At the rev-vdW-DF2 level, HfTe [P-6m2] shows a formation energy of -0.68 eV/atom.